First-principles data

- osmium (P6_3/mmc), Si substituting for Os at the I2 intrinsic stacking fault on (0001): r2SCAN meta-GGA (remark: not checked against measurements; the reference site may not be converged) ΔE_seg (site adjacent to the fault plane, nearest position, negative = segregation favored) -0.442 eV
- CuCl2 (001), reaction Cu* + Cl* + HBr(g) → CuBr* + HCl(g) at a top Cu atom (originally bonded to 4 Cl), 1.67 nm² surface cell: HSE06-D3(BJ)//r2SCAN+rVV10 (remark: not checked against measurements; a lower magnetic state may exist) reaction energy ΔE for taking up the ligand -0.19 eV
- Cl-covered Si(001)-2×1, reaction SiCl2(g) + Cl* → SiCl3* (insertion in a surface bond) at a surface Si atom, 2.36 nm² cell: RPBE//r2SCAN+rVV10 (remark: not checked against measurements) forward reaction barrier from the adsorbed state 0.85 eV, ETS − E(separated reactants) 1.00 eV, Ea,rev 1.27 eV, ΔE‡_overall, largest rise from any state to a subsequent one 1.00 eV
- an O vacancy near the interface of amorphous Al2O3 on amorphous SiO2, 2.1 Å into the amorphous Al2O3 from interface 2, at a site bonded to 3 Al: HISS (remark: one site in one model; includes a wider rearrangement of the stack; not converged with the cell's size; a lower structure may be missing; the same calculation in HSE06 missed its lab check) thermodynamic transition level ε(+2/0) relative to the valence band maximum of amorphous Al2O3 3.90 eV
- wz-AlN with a cation-site Y concentration of 4.17%, stress-free, Al46Y2N48 SQS supercell, one configuration: DFT-LDA (remark: the same calculation in r2SCAN+rVV10 missed its lab check) high-frequency dielectric constant perpendicular to the c axis 4.61, optical dielectric constant along the c-axis 4.81
- the reaction Ni(CH2CHCH2)(Cp)* → Ni(Cp)* + CH2CHCH2* on Ni(111): r2SCAN+rVV10//rev-vdW-DF2 (remark: the same calculation in rev-vdW-DF2 missed its lab check; the path may rise further; only an estimate, as no saddle converged) Ea from the adsorbed reactant 0.60 eV, ETS relative to the gas-phase reactant -0.58 eV
- IGZO (P2/m), Cr(Ga), cation-ordered structure, total magnetic moment 2 μB for q = +1 and 3 μB for q = 0: HSE06 + one-dimensional multiphonon theory (remark: such values missed their lab check badly, and real capture can be far faster) σp (direct multiphonon, 300 K, q = 0) 1.8e-16 cm², σp (direct multiphonon, 150 K, q = 0) 1.1e-16 cm², σp (direct multiphonon, 450 K, q = 0) 2.8e-16 cm², hole capture coefficient Cp at 300 K by direct multiphonon capture, initial charge state 0 1.5e-09 cm³/s, activation energy of the hole capture cross section near 300 K for charge state 0 0.03 eV
- reaction CH2C(CH)CH2* + O* → CH2C(C)CH2* + OH* on the Mo(111) surface: harmonic transition-state theory on rev-vdW-DF2 (remark: this method missed its lab check on barriers) log10 of the forward rate constant in site⁻¹ s⁻¹ at 200 °C and unit coverages 5.3, log10 of the forward rate constant in site⁻¹ s⁻¹ at 300 °C and unit coverages 6.7, log10 of the forward rate constant in site⁻¹ s⁻¹ at 400 °C and unit coverages 7.7, lg(k_rev/s⁻¹) at 300 °C, site-normalised, unit coverages 7.4